DFT results

Calculations on GeSb2S4 (R-3m) with DFT-LDA (remark: doubtful: it includes the strain energy of another functional's geometry) yield a ΔE relative to I-4m2 of 129.8 meV per atom. Calculations on Ir2PtNi (Cmcm) with MS-PBEl (remark: doubtful: it includes the strain energy of another functional's geometry) yield a ΔE relative to I-4m2 of 87.41 meV per atom.